DFT results

## amorphous Ta<sub>2</sub>O<sub>5</sub> with 4.7 OH/nm², reaction Ru(acac)2(CO)2 → Ru(acac)(CO)2* + acac* (Ru(acac)2(CO)2 = bis(acetylacetonato)dicarbonylruthenium), 1.27 nm² supercell
optB88-vdW//r²SCAN+rVV10 results
remark: r2SCAN+rVV10 missed its lab check on barriers; from a constrained structure, not a true saddle; one patch of a glass that a learned potential made; the slab has a lower form
E<sub>TS</sub> − E(separated reactants): 0.14 eV

## clean Ru(0001), reaction Ru(tmm)(CO)3 → C7H5O3Ru* + H* (by C-H scission; Ru(tmm)(CO)3 = tricarbonyl(trimethylenemethane)ruthenium) at a full inhibitor layer of 3-hexyne (bound by hexyne → C6H9* + ½ H2; 3.2 per nm²), 1.57 nm² supercell
optB88-vdW//r²SCAN+rVV10 results
remark: not checked against measurements; the inhibitors move aside, over an unknown barrier
E<sub>TS</sub> − E(separated reactants): 1.60 eV
E<sub>TS</sub> − E<sub>IS</sub>, with the adsorbed state as initial state (IS): 2.13 eV
change in transition-state energy on inhibition, inhibited minus uninhibited, most favourable site on each surface: 4.33 eV
reaction energy from the separated reactants to the adsorbed products: 0.72 eV

## amorphous SiO<sub>2</sub> with 4.1 OH/nm², reaction [C2H3O2]* + HfCl4 → Cl* + [C2H3O2]HfCl3 at a full inhibitor layer of acetic acid (bound by AcOH + OH* → C2H3O2* + H2O; 3.4 per nm²), less one molecule per cell,, 1.45 nm² supercell
HSE06-D3(BJ)//r²SCAN+rVV10 results
remark: not checked against measurements; one patch of a glass that a learned potential made; the slab has a lower form
E<sub>TS</sub> − E(separated reactants): 0.24 eV
E<sub>TS</sub> − E<sub>IS</sub>, with the adsorbed state as initial state (IS): 1.48 eV
reaction energy from the separated reactants to the adsorbed products: -0.89 eV
overall reaction energy, separated reactants to separated products: 0.10 eV

## clean Cu(111), reaction Ru(EtCp)2 → C14H17Ru* + H* (by C-H scission; Ru(EtCp)2 = bis(ethylcyclopentadienyl)ruthenium) at a full inhibitor layer of methanethiol (bound by MeSH → CH3S* + ½ H2; 6.1 per nm²), 1.48 nm² supercell
r²SCAN+rVV10 results
remark: not checked against measurements; an unconfirmed saddle
E<sub>TS</sub> − E(separated reactants): 1.55 eV
E<sub>TS</sub> − E<sub>IS</sub>, with the adsorbed state as initial state (IS): 2.30 eV
change in transition-state energy on inhibition, inhibited minus uninhibited, most favourable site on each surface: 1.59 eV

## bare TiN(100) slab, reaction Ru(tmm)(CO)3 → Ru(tmm)(CO)2* + CO* (Ru(tmm)(CO)3 = tricarbonyl(trimethylenemethane)ruthenium) at a full inhibitor layer of 1,2,4-triazole (bound by triazole → C2H2N3* + ½ H2; 5.6 per nm²), 1.78 nm² supercell
rev-vdW-DF2//r²SCAN+rVV10 results
remark: not checked against measurements; from a constrained structure, not a true saddle
E<sub>TS</sub> − E(separated reactants): 3.83 eV
E<sub>TS</sub> − E<sub>IS</sub>, with the adsorbed state as initial state (IS): 4.37 eV
change in transition-state energy on inhibition, inhibited minus uninhibited, most favourable site on each surface: 4.12 eV

## clean W(110), reaction Hf(NEtMe)4 → Hf(NEtMe)3* + NEtMe* (Hf(NEtMe)4 = tetrakis(ethylmethylamido)hafnium) at a full inhibitor layer of 3-hexyne (bound by hexyne → C6H9* + ½ H2; 3.4 per nm²), 1.48 nm² supercell
optB88-vdW//r²SCAN+rVV10 results
remark: not checked against measurements; from a constrained structure, not a true saddle
E<sub>TS</sub> − E(separated reactants): 4.77 eV
E<sub>TS</sub> − E<sub>IS</sub>, with the adsorbed state as initial state (IS): 5.83 eV
change in transition-state energy on inhibition, inhibited minus uninhibited, most favourable site on each surface: 7.45 eV

## amorphous Al<sub>2</sub>O<sub>3</sub> with 7.2 OH/nm², reaction O-[C4H12NSi]* + AlMe2(OiPr) → O-AlMe(OiPr)* + [C4H12NSi]Me (AlMe2(OiPr) = isopropoxodimethylaluminium) at a full inhibitor layer of bis(dimethylamino)dimethylsilane (bound by SiMe2(NMe2)2 + H* → SiC4H12N* + C2H7N; 1.8 per nm²), 1.11 nm² supercell
HSE06-D3(BJ)//r²SCAN+rVV10 results
remark: not checked against measurements; one patch of a glass that a learned potential made; the slab has a lower form
E<sub>TS</sub> − E(separated reactants): 0.73 eV
E<sub>TS</sub> − E<sub>IS</sub>, with the adsorbed state as initial state (IS): 2.65 eV
reaction energy from the separated reactants to the adsorbed products: -1.17 eV
overall reaction energy, separated reactants to separated products: 0.15 eV

## amorphous Si<sub>3</sub>N<sub>4</sub>, surface groups: 4.3 NH<sub>2</sub>/nm² + 4.3 NH/nm², reaction [C6H5S]* + Mo(CO)6 → [C6H5S]Mo(CO)5* + CO at a full inhibitor layer of benzenethiol (bound by PhSH + NH2* → C6H5S* + NH3; 3.4 per nm²), 1.16 nm² supercell
ωB97M-V//r²SCAN+rVV10 results
remark: not checked against measurements; an unconfirmed saddle; its edge-sharing tetrahedra may be unusually reactive; one patch of a glass that a learned potential made; the slab has a lower form
E<sub>TS</sub> − E(separated reactants): 2.21 eV
E<sub>TS</sub> − E<sub>IS</sub>, with the adsorbed state as initial state (IS): 2.76 eV